1. FeCo6 (I4/mmm): DFT (r2SCAN) electric field gradient (EFG) V_zz at iron nuclei 0.54 ×10²¹ V/m², quadrupole asymmetry parameter for iron 0.00
2. La₂Ni₃PtP₄ (P-4m2): DFT (r2SCAN) Fermi-level DOS including spin-orbit effects 0.39 per eV per atom, E_coh (SOC) 5.08 eV atom⁻¹